Simulation summary

Calculations on monoclinic Ge$_5$Te$_6$ [C2/m] with DFT-HSE06 yield a density of states within about 0.4 eV of the Fermi level of 0.407 states/eV per atom. With DFT-PBEsol, we obtain for monoclinic Mn$_4$OsSi [P2/m] (remark: doubtful: it relaxed to a cell whose proportions differ from the given one's by over 8%) a density of states within about 0.4 eV of the Fermi level of 1.151 states/eV per atom, a spin polarisation near the Fermi level of -0.44 % and a largest spin moment on one atom of 1.671 μB. Calculations on Zn substituting for As in ThCr2Si2-type BaRu2As2 [I4/mmm] (25% Zn) with DFT (LDA) yield a density of states within about 0.4 eV of the Fermi level of 0.554 states/eV per atom. With DFT (LDA), we obtain for hafnium replacing titanium (13-fold site) in monoclinic ZrTi$_4$Ir [C2/m] (1-in-24 replacement) a density of states within about 0.4 eV of the Fermi level of 1.204 states/eV per atom.